Computed values

CSe2 (carbon diselenide) [Cmce], 6 GPa by LDA → frequency of the lowest Γ-point optical mode (negative values denote imaginary frequencies) 65.21 cm-1
ordered In0.4Al0.6P [I-4m2] by r2SCAN → directionally averaged hole effective mass (harmonic mean) 0.304 m0